Formula; Symmetry; Method; Shear modulus [GPa]; Elastic modulus (E) [GPa]
Ba5SnIr4O18; No. 1; r2SCAN meta-GGA; 24; 64